crystal; space group; system; theory; remark; result
tungsten sulfide WS2; P63/mmc, no. 194; +1.2% equibiaxial strain in (0001); LDA; -; "E_strain 4.667 meV per atom; mean in-plane stress σ_∥ (positive = tensile) 3.621 GPa"
intermetallic TiMo; Cmmm, no. 65; -0.5% equibiaxial strain in (001); EAM (force field); doubtful: it relaxed to a cell whose proportions differ from the given one's by over 8%; "E_strain 0.887 meV per atom; mean in-plane stress σ_∥ (positive = tensile) -1.729 GPa"
Ga4TeSe3; P3m1, no. 156; ε = +1.5% along [1-100], all other strain components zero; PET-OMAD-S+D3(BJ) (machine-learned potential); -; "E_strain 1.446 meV per atom; uniaxial stress (tension positive) 1.266 GPa"
niobium chromium nitride NbCrN2; Pmm2, no. 25; -1.2% [001] uniaxial strain; CHGNet 0.3.0 (machine-learned potential); -; "E_strain 1.145 meV per atom; uniaxial stress (tension positive) -2.932 GPa"
Sc2SeTe2; P-6m2, no. 187; +2% equibiaxial strain in (0001); PBE; -; "E_strain 9.994 meV per atom; mean in-plane stress σ_∥ (positive = tensile) 2.455 GPa"
Zn2NBr; -; sheet, -1% biaxial strain in its plane; PET-OMat-S (machine-learned potential); -; "E_strain 2.070 meV per atom; mean in-plane 2D stress (positive = tensile) -1.258 N/m"
zinc-blende AlP; F-43m; +1.5% uniaxial strain along [001]; PBE; -; "E_strain 1.270 meV per atom; uniaxial stress (tension positive) 1.330 GPa"
intermetallic PtCd2Zn; P4/mmm, no. 123; ε = +2% along [001], all other strain components zero; optB88-vdW; doubtful; E_strain 3.704 meV per atom
Zn2Cd2Se3Te; Cm, no. 8; -4.5% equibiaxial strain in (001); Stillinger-Weber (force field); -; "E_strain 39.18 meV per atom; mean in-plane stress σ_∥ (positive = tensile) -5.434 GPa"
Hg4SSe3; P3m1, no. 156; -1.2% equibiaxial strain in (0001); r2SCAN; -; "E_strain 2.176 meV per atom; mean in-plane stress σ_∥ (positive = tensile) -0.985 GPa"
cubic perovskite AlLaO3; -; +2% equibiaxial strain in (111); PBE; -; "E_strain 11.37 meV per atom; mean in-plane stress σ_∥ (positive = tensile) 8.107 GPa"
tetragonal Ru2Si3; P-4c2, no. 116; ε_biax = +1.5% in the (001) plane, all other strains zero; SevenNet-l3i5 (machine-learned potential); -; "E_strain 8.925 meV per atom; mean in-plane stress σ_∥ (positive = tensile) 6.630 GPa"